Computed values

compound & space group & method & result \\
\hline
monoclinic Pd$_4$Au$_3$Sn$_2$ & C2/m & r2SCAN & elastic tensor component C$_{44}$ 45.9 GPa; elastic tensor component C$_{55}$ 29.8 GPa; elastic tensor component C$_{66}$ 51.6 GPa; elastic tensor component C$_{15}$ 10.3 GPa; elastic tensor component C$_{25}$ -6.2 GPa; elastic tensor component C$_{35}$ -10.2 GPa \\
orthorhombic ordered ZnGa$_{2.5}$Al$_{0.5}$ & Immm & r2SCAN & elastic tensor component C$_{44}$ 16.6 GPa; elastic tensor component C$_{55}$ 11.1 GPa; elastic tensor component C$_{66}$ 8.9 GPa \\
monoclinic Ba$_2$Fe$_2$Ge$_2$N & C2/m & r2SCAN & elastic tensor component C$_{44}$ 23.0 GPa; elastic tensor component C$_{55}$ 26.6 GPa; elastic tensor component C$_{66}$ 33.2 GPa; elastic tensor component C$_{15}$ -6.2 GPa; elastic tensor component C$_{25}$ 7.8 GPa; elastic tensor component C$_{35}$ -6.9 GPa \\
triclinic CuNiSe$_2$ & P$\bar{1}$ & r2SCAN & elastic tensor component C$_{45}$ -2.6 GPa; elastic tensor component C$_{46}$ 1.8 GPa; elastic tensor component C$_{56}$ 1.8 GPa \\
Y4PtSeS2 & P2/m & r2SCAN & elastic tensor component C$_{44}$ 59.8 GPa; elastic tensor component C$_{55}$ 51.4 GPa; elastic tensor component C$_{66}$ 46.4 GPa; elastic tensor component C$_{15}$ -12.4 GPa; elastic tensor component C$_{25}$ 20.4 GPa; elastic tensor component C$_{35}$ -1.6 GPa \\
tetragonal Zr$_4$CoCu & P4/mcc & r2SCAN & elastic tensor component C$_{11}$ 149 GPa; elastic tensor component C$_{12}$ 132 GPa; elastic tensor component C$_{13}$ 80.9 GPa; elastic tensor component C$_{33}$ 145 GPa; elastic tensor component C$_{44}$ 22.3 GPa; elastic tensor component C$_{66}$ 7.3 GPa \\
orthorhombic Cu$_2$PS$_3$ & Imm2 & r2SCAN & elastic tensor component C$_{11}$ 174 GPa; elastic tensor component C$_{12}$ 30.0 GPa; elastic tensor component C$_{13}$ 63.1 GPa; elastic tensor component C$_{22}$ 151 GPa; elastic tensor component C$_{23}$ 60.1 GPa; elastic tensor component C$_{33}$ 92.7 GPa \\
rhombohedral ZnNi$_2$SbO$_6$ & R3 & r2SCAN+U & elastic tensor component C$_{15}$ 1.6 GPa \\